compound & case & functional & remark & result \\
\hline
scission of surface-bound Ru(C₂H₄)Cl(CO)₃ into surface-bound RuCl(CO)₃ and C₂H₄ on Ru(0001) & - & RPBE//rev-vdW-DF2 & this method puts whole depositions too far uphill; a ligand is bound by another atom than usual & ΔEr (each adsorbed species calculated separately) -0.38 eV \\
otherwise H-passivated (110) surface of Si & band of the bend of GeH bonded to Si (one mode per cell) at the reacting site after the step GeH3* → GeH* + H2(g) (at two bonded surface atoms (Si-GeH3 and Si-H)), supercell cross-section 1.3 nm² & GGA-PBEsol & not checked against measurements; the product may have lower forms & infrared band strength per cell for out-of-plane polarisation 1.1 km/mol \\
ZrO₂:Ba (Pca2₁, 3.12% cation-site substitution, 1.56% of O sites vacant for charge balance) & single-domain (001) epitaxial film at -3% in-plane biaxial strain, single Zr₃₁BaO₆₃ SQS, 1 ∥ long axis, 3 ∥ polarization defined relative to the fluorite phase & r²SCAN & not checked against measurements; functionals disagree widely & effective piezoelectric coefficient d33,f of a clamped film along the film normal -1.12 pm/V \\
adsorbate-free amorphous InGaZnO₄ & etch step CH2F2(g) → CH2F (on 1 O) + F (on 2 Zn) (CH2F2 breaking its C-F bond), supercell cross-section 1.16 nm² & r²SCAN+rVV10 & one patch of a glass that a learned potential made & outward supercell dipole with surface-bound products minus that of the starting surface 0.37 e Å \\